First-principles data

Q: What does HSE06 on r2SCAN geometries give for an O atom (bonded to 1 In and 2 Ga; 3.38 Å from the defect) at interstitial H (charge -1; as a hydroxyl; nearest metals Ga at 2.4 Å, In at 2.7 Å, In at 2.8 Å, Zn at 3.0 Å and In at 3.0 Å) in amorphous mixed oxide of indium, gallium and zinc in the atomic proportions 1:1:2 (remark: such values missed their lab check; a learned potential made the glass; it may ionize in a larger cell; metals trap two of the electrons, and in HSE06 such forms are almost never as stable as charge +1; includes a lasting rearrangement of the glass)?
A: The quadrupole coupling C_Q of ¹⁷O is 5.42 MHz.

Q: What does r2SCAN on r2SCAN+rVV10 geometries give for a Si atom (bonded to O and 3 C) of gaseous hydroxytrimethylsilane (SiMe3(OH)) (isolated molecule)?
A: The Bader charge of Si (ground state) is 2.92 e and the Bader charge of Si (with the core hole, counting its charge) is 2.19 e.

Task: estimate the r2SCAN-D4//ωB97X-D3(BJ) result for gaseous CHClBr2 (name: dibromochloromethane) (remark: this method's mean absolute error is over its lab check's limit).
Answer: vertical ionization energy 10.07 eV

Task: estimate the r²SCAN result for a C dangling bond back-bonded to three Si atoms near the interface of SiO2 on the polar (0001) and (000-1) faces of 4H-SiC (0.8 Å into the 4H-SiC from interface 2, the C face, (000-1), of 4H-SiC against SiO2, total charge +1, reaction: among the atoms of C-H + H in a bond of the channel, a step that breaks C-H and Si-H and forms C-H and C-Si) (remark: one path at one site in one model; a more direct path may be much lower; the same calculation in HSE06 missed its lab check).
Answer: energy of the transition state relative to the neutral dangling bond alone, H2 in the gas and a hole at the valence edge of 4H-SiC -0.49 eV

Task: estimate the RPBE//r2SCAN+rVV10 result for the reaction CH3* + H* → CH4(g) (recombinative desorption) at two neighbouring top atoms (Si-CH3 and Si-H) on otherwise hydrogen-covered (0001) face of 4H-SiC (0.98 nm² cell) (remark: not checked against measurements).
Answer: reaction energy (to the separated products) 2.34 eV and reaction energy (to the adsorbed products, before desorption) 2.92 eV

Task: estimate the r²SCAN result for substitutional F at the O site in a-InGaZnO with In:Ga:Zn = 2:1:2 (mean over sites, Fermi level at the conduction band minimum, against ½F2 and ½O2) (remark: a learned potential made the glass; not checked against measurements; some sites trap no further electrons).
Answer: formation energy (charge +1) -1.17 eV

Task: estimate the LDA result for Hf0.5Zr0.5O2 (polar orthorhombic, No. 29) doped with Ga on 3.12% of cation sites and F on 1.56% of anion sites (stress-free, one quasi-random Zr16Hf15GaO63F cell, uniform polarization reversal with oxygen crossing the cation planes, through Pbcm) (remark: the same calculation in r2SCAN+rVV10 missed its lab check; real films switch at far lower fields).
Answer: intrinsic coercive field from the path's steepest slope (forward) 14.5 MV/cm and intrinsic coercive field from the path's steepest slope (backward) 14.6 MV/cm

Task: estimate the scalar-relativistic r2SCAN result for an isolated pair of neutral Si and Sn atoms (lowest electronic state found, spin-unrestricted).
Answer: expectation value of S² (2.2 Å apart) 2.01

Task: estimate the HSE06 on r2SCAN geometries result for an H atom (of a hydroxyl; nearest O at 0.983 and 1.71 Å; its O has Ga at 1.92 Å (which has 5 O), Zn at 1.98 Å (5 O)) at interstitial H (charge -1; as a hydroxyl; nearest metals Ga at 2.4 Å, Ga at 2.4 Å, Zn at 2.6 Å, Zn at 3.1 Å and Zn at 3.1 Å) in amorphous form of InGaZnO4 (remark: such values missed their lab check, which had only other elements; a learned potential made the glass; metals trap two of the electrons, and in HSE06 such forms are almost never as stable as charge +1; includes a lasting rearrangement of the glass).
Answer: quadrupole coupling C_Q of ²H 0.230 MHz and field-gradient asymmetry η 0.07

Q: What does r²SCAN give for polar orthorhombic (Pca21) Hf0.5Zr0.5O2 with Y on 6.25% of the cation sites and compensating vacancies on 1.56% of the O sites (clamped to the polar phase's (111) plane at +1% biaxial strain, in its own lowest orientation, one quasi-random Hf15Zr15Y2O63 cell) (remark: not checked against measurements)?
A: The shortest edge of the pseudocubic cell is 5.089 Å, the middle edge of the pseudocubic cell is 5.126 Å and the longest edge of the pseudocubic cell is 5.295 Å.

Q: What does r2SCAN+rVV10 give for 3-hexyne adsorbed on hydroxylated anatase TiO2(001), with 4.7 terminal OH per nm² (coverage 0.78 per nm², intact) (remark: the real surface's reconstruction is left out)?
A: The shortest nonbonded distance from adsorbate C to surface H is 2.02 Å.

Task: estimate the r2SCAN+rVV10 result for ZrO2:In (Pca2₁, 6.25% cation-site substitution, 1.56% of O sites vacant for charge balance) (stress-free, one quasi-random Zr30In2O63 cell).
Answer: density 6.056 g/cm³ and effective polar phonon frequency 303 cm-1

Task: estimate the r2SCAN+rVV10 result for the reaction Hf(tfac)4* + 4 H* (on O) → Hf vacancy holding 4 H + Hf(tfac)4(g) (tfac = trifluoroacetylacetonate) at a top Hf atom (originally bonded to 6 O) on uncovered monoclinic HfO2 (-111) (1.31 nm² cell) (remark: not checked against measurements; a state may be metastable; crowded by its periodic images).
Answer: desorption energy of the etch product 4.63 eV

Task: estimate the HSE06 on r2SCAN geometries result for an In atom (neighbours O at 2.10, 2.13, 2.15, 2.15 and 2.23 Å; nearest metal Ga at 3.18 Å; 3.82 Å from the defect) at an O vacancy holding one H (charge 0; as H on metal; the missing O was bonded to 3 In and 1 Ga; nearest metals Ga at 1.8 Å, In at 2.2 Å, In at 2.4 Å, In at 2.8 Å and Ga at 3.0 Å) in non-crystalline In-Ga oxide of metal composition In:Ga = 1:2 (remark: a learned potential made the glass; this form is never the stable one in HSE06).
Answer: net s spin on the atom (in its PAW sphere) 0.003 electrons, net p spin on the atom (in its PAW sphere) 0.002 electrons and net d spin on the atom (in its PAW sphere) 0.001 electrons

Task: estimate the r2SCAN on r2SCAN+rVV10 geometries result for a C atom (bonded to 3 H and C; one of 8 alike) of intact adsorbed Ti(OiPr)4 on hydroxylated α-Al2O3(0001), with 15.3 bridging OH per nm² (coverage 0.73 per nm²).
Answer: Bader charge of C (ground state) 0.03 e, Bader charge of C (with the core hole, counting its charge) -1.09 e, adsorbate's gain of Bader electrons with the core hole (which overstates the charge transfer) 0.08 and range of the initial-state C 1s shifts over the like atoms (highest less lowest) 0.53 eV

Task: estimate the r²SCAN result for wurtzite Al0.75Sc0.25N doped with 16.7% Ga on the cation sites ((0001) film at -3% biaxial strain, one quasi-random Al28Sc12Ga8N48 cell, uniform polarization reversal through the layered hexagonal structure).
Answer: spontaneous polarization (half the charge switched along c) 135.2 μC/cm²